DFT results

Ba₂LaTaO₆ (R3̄) was studied in PBE+U, where its computed direct band gap equals 3.776 eV. CaMg₂Sb₂ (P3̄m1) was studied in WC, where its computed direct band gap equals 1.401 eV.